{"formula": "WO(OH)* dissociation to WO2* + H* at the (110) surface of tungsten", "xc": "optB88-vdW//rev-vdW-DF2", "remark": "the same calculation in rev-vdW-DF2 missed its lab check", "activation barrier from the adsorbed reactant [eV]": 0.72}
{"formula": "the reaction Ta(HN(CH3)2)(N(CH3)2)2(NH2)* → Ta(N(CH3)2)2(NH2)* + HN(CH3)2* on N-terminated ε-TaN(10-11)", "xc": "RPBE//rev-vdW-DF2", "remark": "this method puts whole depositions too far uphill", "reaction energy (each species adsorbed separately) [eV]": -1.54}
{"formula": "gas-phase electron-impact dissociative ionization SbOF3 + e⁻ → F⁺ + SbOF2 + 2e⁻", "xc": "r2SCAN-D4//ωB97X-D3(BJ)", "remark": "not checked against measurements", "thermochemical threshold energy at 0 K [eV]": 21.17}
{"formula": "Sn-substitutional Be in freestanding ML 1T-SnS2", "xc": "rev-vdW-DF2", "remark": "a lower bound, as the guest's own compounds aren't counted; not checked against measurements", "formation energy when neutral (Sn-rich, with Be from hcp Be) [eV]": 0.71, "formation energy when neutral (S-rich, with Be from hcp Be) [eV]": -0.40}
{"formula": "bare CoSi2(111), ending in a Si-Co-Si trilayer", "case": "C atom (in C8H21N2Si; bonded to 3 H and C; one of 6 alike) of reacted SiH2(NHtBu)2 (split into C8H21N2Si (on Co and Si) and H (on Co and Si)), coverage 0.91 per nm²", "xc": "RPBE ΔSCF on r2SCAN+rVV10 geometries", "remark": "not checked against measurements; other products may be lower", "core-level C 1s binding-energy shift (relative to C bonded to 3 H and C in gaseous SiH2(NHtBu)2, after adding the adsorbate-free surface's work function) [eV]": -0.29}
{"formula": "HfO2/SiO2 bilayer on (110) silicon", "case": "O atom (bonded to 1 Si at 1.63 Å and 2 Hf at 2.20 to 2.26 Å; 2.9 Å from the defect's centre; 0.4 Å into the amorphous SiO2 from the SiO2/HfO2 interface nearest the channel's lower face) at interstitial O (charge -2; 0.8 Å into the amorphous HfO2 from the SiO2/HfO2 interface nearest the channel's lower face) in a stack", "xc": "r2SCAN ΔSCF on HSE06 geometries", "remark": "atoms' shifts narrowly missed their lab check; one small model of the interface; includes a wider rearrangement of the stack", "core-level O 1s binding-energy shift (relative to the mean line inside the amorphous SiO2 on the channel's upper face without the defect) [eV]": -1.27}
{"formula": "the reaction Ti(NH3)Cl* → Ti(HCl)(NH2)* on N/Ti-terminated TiN(100)", "xc": "harmonic transition-state theory on r2SCAN+rVV10//rev-vdW-DF2", "remark": "the same calculation in rev-vdW-DF2 missed its lab check on barriers", "log10 of the forward rate constant in s⁻¹ (200 °C)": -5.3, "log10 of the forward rate constant in s⁻¹ (300 °C)": -2.1, "log10 of the forward rate constant in s⁻¹ (400 °C)": 0.3, "log10 of the backward rate constant in s⁻¹ (300 °C)": 10.7}
{"formula": "bare Ru(0001) slab", "case": "reaction [C2H5O]* + Hf(NEtMe)4 → NEtMe* + [C2H5O]Hf(NEtMe)3 (Hf(NEtMe)4 = tetrakis(ethylmethylamido)hafnium) at a full inhibitor layer of ethanol (bound by EtOH → C2H5O* + ½ H2; 5.7 per nm²), surface cell area 1.57 nm²", "xc": "r2SCAN+rVV10", "remark": "not checked against measurements; the separated products may be too high", "reaction energy (from the separated reactants to the separated products) [eV]": 0.43}
{"formula": "free-standing (111) slab of monoclinic (P21/c) ZrO2 with 5 cation layers", "case": "with 1 adsorbed NH3 per face in a 49 Å² surface unit cell", "xc": "one-shot HSE06 on r2SCAN+rVV10 orbitals and geometries", "remark": "this method missed its lab check; sensitive to the arrangement of H; the k-mesh can miss a band edge", "ionisation energy (from the bulk band edge, mean of both faces) [eV]": 6.79}
{"formula": "overlayer of H atoms on β-Mo2N(001) (mixed Mo/N termination)", "case": "supercell area of 1.08 nm²", "xc": "RPBE//rev-vdW-DF2", "remark": "not checked against measurements; at best metastable in rev-vdW-DF2", "mean formation energy per adsorbate (16.7 per nm², against H2(g)) [eV]": -0.03, "mean formation energy per adsorbate (20.4 per nm², against H2(g)) [eV]": 0.04, "mean formation energy per adsorbate (22.2 per nm², against H2(g)) [eV]": 0.08, "mean formation energy per adsorbate (23.1 per nm², against H2(g)) [eV]": 0.11}
{"formula": "bare Cu(111)", "case": "O atom (in OH; bonded to H, and to 3 Cu of the surface) of reacted HO2 (split into OH (on Cu) and O (on Cu)), coverage 1.14 per nm²", "xc": "RPBE ΔSCF on r2SCAN+rVV10 geometries", "remark": "not checked against measurements; other products may be lower", "core-level O 1s binding-energy shift (relative to O bonded to 2 H in gaseous H2O, after adding the adsorbate-free surface's work function) [eV]": -4.12}
{"formula": "Si3Ge (P-4m2) with B on 0.694% of the Si sites (2.5×10²⁰ cm⁻³)", "case": "ordered alloy, periodic array of neutral dopants, site beside 4 Si, at the undoped r2SCAN lattice, site symmetry -42m", "xc": "r²SCAN", "remark": "the same calculation in HSE06 missed its lab check; another form is close in energy, and other methods may prefer it", "change from spin-orbit coupling in the optical effective mass (undoped host with as many holes in rigid bands) [%]": 11}
{"formula": "ordered Hf0.5Zr0.5O2", "sg": "Cmmm", "case": "W substitutional on Hf", "xc": "DD-RSH-CAM", "remark": "this charge state isn't settled", "distance from the W atom to its nearest neighbour, O (charge -1) [Å]": 2.12, "displacement of the W atom from the lattice site (charge -1) [Å]": 0.00, "distance from the W atom to its nearest neighbour, O (charge -2) [Å]": 2.06, "displacement of the W atom from the lattice site (charge -2) [Å]": 0.01}
{"formula": "electron-impact fragmentation of InHF2 gas into the cation InF2⁺ and the atomic anion H⁻", "xc": "PBE0-D3(BJ)//ωB97X-D3(BJ)", "remark": "not checked against measurements", "thermochemical threshold energy at 0 K [eV]": 11.23}
{"formula": "reaction chain-C6* → CCCCC* + C* on Si-terminated IrSi(011) (axes b < a < c)", "case": "chain-C6: a chain of bare carbon atoms", "xc": "r2SCAN+rVV10//rev-vdW-DF2", "remark": "the same calculation in rev-vdW-DF2 missed its lab check", "activation barrier from the adsorbed reactant [eV]": 1.97}
{"formula": "InGaZnO4 in a low-density amorphous state at 5.53 g/cm³", "case": "O atom (neighbours Ga at 1.86 Å (which has 4 O), Zn at 1.94 Å (4 O), Zn at 2.06 Å (4 O), Zn at 2.09 Å (5 O); 2.32 Å from the defect) at an O vacancy (charge +2; the missing O was bonded to 1 In and 3 Zn; nearest metals Zn at 2.1 Å, In at 2.2 Å, Zn at 2.7 Å, Zn at 2.8 Å and Ga at 3.3 Å)", "xc": "HSE06 on r2SCAN geometries", "remark": "such values missed their lab check; a learned potential made the glass", "quadrupole coupling C_Q of ¹⁷O [MHz]": -3.15, "field-gradient asymmetry η": 0.64}
{"formula": "GaMe3 adsorbed on Si(100)-(2×1), with one H on each dimer atom", "case": "adsorbed without dissociation, 0.85/nm²", "xc": "r2SCAN+rVV10", "remark": "at best metastable, as a reacted form is lower in r2SCAN+rVV10", "deformation energy of the surface [eV]": 0.02, "deformation energy of the adsorbate [eV]": 0.02, "interaction energy of the deformed adsorbate and surface [eV]": -0.51, "nonlocal dispersion term of the adsorption energy [eV]": -0.30}
{"formula": "O atom loss from gaseous GaO2 to form GaO", "xc": "CCSD(T)//ωB97X-D3(BJ)", "remark": "not checked against measurements", "bond dissociation energy at 0 K [eV]": 3.07}
{"formula": "amorphous TiO2 with 4.1 OH/nm²", "case": "reaction O-H* + HfCl4 → O-HfCl3* + HCl at a full inhibitor layer of trimethoxy(propyl)silane (bound by Si(nPr)(OMe)3 + H* → SiC5H13O2* + CH4O; 2.0 per nm²), less one molecule per cell,, 1.46 nm² supercell, gas pressure 10 Pa", "xc": "transition-state theory on r2SCAN+rVV10", "remark": "not checked against measurements; an unconfirmed saddle; one patch of a glass that a learned potential made; with estimated vibrations", "log10 of the net rate per site in s⁻¹, ignoring competing reactions (150 °C)": 2.9, "log10 of the net rate per site in s⁻¹, ignoring competing reactions (250 °C)": 4.1, "log10 of the net rate per site in s⁻¹, ignoring competing reactions (350 °C)": 4.1}
{"formula": "amorphous multicomponent oxide with In, Ga and Zn cations in a mole ratio of 1:2:1", "case": "Zn atom (neighbours O at 1.91, 1.94 and 2.18 Å; H at 1.61 Å; nearest metal Ga at 3.14 Å; 1.61 Å from the defect) at interstitial H (charge -1; as H on metal; nearest metals Zn at 1.6 Å, In at 1.9 Å, Ga at 2.8 Å, In at 2.9 Å and In at 2.9 Å)", "xc": "HSE06 on r2SCAN geometries", "remark": "such values missed their lab check; a learned potential made the glass; usually not the lowest form at this charge", "quadrupole coupling C_Q of ⁶⁷Zn [MHz]": 25.0, "field-gradient asymmetry η": 0.33}
{"formula": "α-cristobalite SiO2(101) with 4.9 single silanols per nm²", "case": "reaction O-Hf(NEtMe)3* + N2H4 → O-Hf(NEtMe)2(NHNH2)* + HNEtMe (co-reactant's ligand exchange; following O-H* + Hf(NEtMe)4 → O-Hf(NEtMe)3* + HNEtMe; the grafted Hf is bonded to one O and one OH of the surface), 1.63 nm² cell", "xc": "HSE06-D3(BJ)//r2SCAN+rVV10", "remark": "not checked against measurements", "adsorption energy before reaction (negative if bound) [eV]": -1.04, "reaction energy (from the separated reactants to the separated products, at the best site found) [eV]": -0.25}
{"formula": "gaseous In(iPr)3", "case": "name: triisopropylindium", "xc": "ωB97M-V//ωB97X-D3(BJ)", "change in the cation's energy on relaxing from the neutral's geometry [eV]": -0.94}
{"formula": "the aqueous cleavage of the Y-O bond of YCl2(H2O)-OY(OH)2(H2O) (a cluster model of Y2O3) by HF", "case": "3 further explicit waters, etchant at 1 mol/L, a path on which the metal first binds the new group", "xc": "ωB97M-V/C-PCM//B3LYP-D4", "remark": "this method missed its lab check; includes the metal's uptake of water; the metal may hold too few waters; forms with a further bridge, which can be much lower, were left out", "Gibbs energy of the reactant complex relative to the separated reactants (25 °C) [kJ/mol]": -157.0, "Gibbs energy of the first transition state relative to the separated reactants (Y-F forms, 25 °C) [kJ/mol]": -141.6, "Gibbs energy of the first intermediate relative to the separated reactants (with the bond whole and a new group other than water on the metal, 25 °C) [kJ/mol]": -180.3, "Gibbs energy of the second transition state relative to the separated reactants (2 H transfers, 25 °C) [kJ/mol]": -126.9, "Gibbs energy of the second intermediate relative to the separated reactants (with the bond whole and a new group other than water on the metal, 25 °C) [kJ/mol]": -111.2, "Gibbs energy of the third transition state relative to the separated reactants (Y-O breaks, 25 °C) [kJ/mol]": -100.2}
{"formula": "gaseous GeH2(SMe2)⁺", "case": "doublet, cation of: (dimethyl sulfide)dihydridogermanium", "xc": "ωB97X-D3(BJ)", "Hirshfeld charge on the Ge atom [e]": 0.39, "Hirshfeld charge on each lone H on the central Ge [e]": 0.00, "Hirshfeld charge on the dimethyl sulfide ligand [e]": 0.61, "Hirshfeld spin population on the Ge atom": 0.75, "Hirshfeld spin population on each lone H on the central Ge": 0.07, "Hirshfeld spin population on the dimethyl sulfide ligand": 0.12}